At the r2SCAN meta-GGA level, MgZnAl6 in Amm2 shows an ε2^inter(0.5 eV) of 155, an ε2^inter(0.75 eV) of 82, an ε2^inter(1 eV) of 52, an ε2^inter(1.25 eV) of 28, an ε2^inter(1.5 eV) of 24 and an ε2^inter(2 eV) of 31.

At the r2SCAN meta-GGA level, ZrPt9In2 in P4/mmm shows an ε2^inter(3 eV) of 16 and an ε2^inter(5 eV) of 8.1.

At the r²SCAN+rVV10 level, Ba2MgAu3Sb4 in P-4m2 shows an ε2^inter(0.5 eV) of 22, an ε2^inter(0.75 eV) of 12, an ε2^inter(1 eV) of 8.9, an ε2^inter(1.25 eV) of 8.1, an ε2^inter(1.5 eV) of 11 and an ε2^inter(2 eV) of 14.

At the r2SCAN meta-GGA level, orthorhombic Ni5Al6 in Immm shows an ε2^inter(3 eV) of 9.8 and an ε2^inter(5 eV) of 8.6.

At the r2SCAN meta-GGA level, monoclinic Ca2Au2In3Al in Cm shows an ε2^inter(3 eV) of 14 and an ε2^inter(5 eV) of 4.2.

At the r2SCAN meta-GGA level, rhombohedral Y3Ni7Al2 in R-3m shows an ε2^inter(0.5 eV) of 76, an ε2^inter(0.75 eV) of 67, an ε2^inter(1 eV) of 38, an ε2^inter(1.25 eV) of 29, an ε2^inter(1.5 eV) of 28 and an ε2^inter(2 eV) of 17.

At the r2SCAN meta-GGA level, SrPdAuAl2 in P4/nmm shows an ε2^inter(3 eV) of 4.0 and an ε2^inter(5 eV) of 4.6.

At the r2SCAN meta-GGA level, tetragonal Sc2MgAl in P4/mmm shows an ε2^inter(0.5 eV) of 24, an ε2^inter(0.75 eV) of 20, an ε2^inter(1 eV) of 29, an ε2^inter(1.25 eV) of 30, an ε2^inter(1.5 eV) of 37 and an ε2^inter(2 eV) of 22.

At the r2SCAN meta-GGA level, orthorhombic MnRuSi2 in Pmma shows an ε2^inter(3 eV) of 16 and an ε2^inter(5 eV) of 6.2.

According to r2SCAN meta-GGA, monoclinic Y3Au3Zn8 in C2/m has an ε2^inter(0.5 eV) of 90, an ε2^inter(0.75 eV) of 60, an ε2^inter(1 eV) of 42, an ε2^inter(1.25 eV) of 35, an ε2^inter(1.5 eV) of 31 and an ε2^inter(2 eV) of 17.

At the r2SCAN meta-GGA level, MgZn2Al2 in I4/mmm shows an ε2^inter(0.5 eV) of 23, an ε2^inter(0.75 eV) of 15, an ε2^inter(1 eV) of 11, an ε2^inter(1.25 eV) of 9.9, an ε2^inter(1.5 eV) of 15 and an ε2^inter(2 eV) of 58.

At the r2SCAN meta-GGA level, Ca8P5Se in I-4 shows an ε2^inter(3 eV) of 9.1 and an ε2^inter(5 eV) of 8.2.

At the r2SCAN meta-GGA level, hexagonal Zr3Rh9Sn3Si2 in P-62m shows an ε2^inter(3 eV) of 17 and an ε2^inter(5 eV) of 9.3.

At the r2SCAN meta-GGA level, tetragonal YFeNiP2 in I-4m2 shows an ε2^inter(0.5 eV) of 15, an ε2^inter(0.75 eV) of 24, an ε2^inter(1 eV) of 29, an ε2^inter(1.25 eV) of 25, an ε2^inter(1.5 eV) of 21 and an ε2^inter(2 eV) of 14.

At the r2SCAN meta-GGA level, PtAu4 in I4/m shows an ε2^inter(0.5 eV) of 21, an ε2^inter(0.75 eV) of 7.1, an ε2^inter(1 eV) of 8.2, an ε2^inter(1.25 eV) of 12, an ε2^inter(1.5 eV) of 12 and an ε2^inter(2 eV) of 14.

According to r2SCAN meta-GGA, tetragonal CuAl in I41/amd has an ε2^inter(3 eV) of 11 and an ε2^inter(5 eV) of 7.2.

At the r²SCAN+rVV10 level, monoclinic Rb3Y2ThS6 in C2/m shows an ε2^inter(0.5 eV) of 0.33, an ε2^inter(0.75 eV) of 0.04, an ε2^inter(1 eV) of 0.40, an ε2^inter(1.25 eV) of 1.5, an ε2^inter(1.5 eV) of 1.5 and an ε2^inter(2 eV) of 0.08.

At the r2SCAN meta-GGA level, monoclinic YCu2S3 in C2/m shows an ε2^inter(3 eV) of 4.3 and an ε2^inter(5 eV) of 6.5.

According to r2SCAN meta-GGA, Ba4SrAl5Sn in P-6m2 has an ε2^inter(0.5 eV) of 13, an ε2^inter(0.75 eV) of 14, an ε2^inter(1 eV) of 31, an ε2^inter(1.25 eV) of 26, an ε2^inter(1.5 eV) of 23 and an ε2^inter(2 eV) of 19.

According to r2SCAN meta-GGA, cubic Co4N (tetracobalt nitride) in Pm-3m has an ε2^inter(3 eV) of 14 and an ε2^inter(5 eV) of 8.3.

At the r2SCAN meta-GGA level, cubic Mg11Rh2 in I-43m shows an ε2^inter(0.5 eV) of 36, an ε2^inter(0.75 eV) of 22, an ε2^inter(1 eV) of 38, an ε2^inter(1.25 eV) of 44, an ε2^inter(1.5 eV) of 34 and an ε2^inter(2 eV) of 21.

At the r2SCAN meta-GGA level, cubic Li2AuTl in F-43m shows an ε2^inter(0.5 eV) of 12, an ε2^inter(0.75 eV) of 14, an ε2^inter(1 eV) of 22, an ε2^inter(1.25 eV) of 30, an ε2^inter(1.5 eV) of 13 and an ε2^inter(2 eV) of 4.0.

According to r2SCAN meta-GGA, nickeline (nickel monoarsenide) in P63/mmc has an ε2^inter(0.5 eV) of 47, an ε2^inter(0.75 eV) of 42, an ε2^inter(1 eV) of 33, an ε2^inter(1.25 eV) of 28, an ε2^inter(1.5 eV) of 23 and an ε2^inter(2 eV) of 15.

At the r2SCAN meta-GGA level, tetragonal Y2AgAl in P4/mmm shows an ε2^inter(0.5 eV) of 21, an ε2^inter(0.75 eV) of 23, an ε2^inter(1 eV) of 23, an ε2^inter(1.25 eV) of 29, an ε2^inter(1.5 eV) of 25 and an ε2^inter(2 eV) of 22.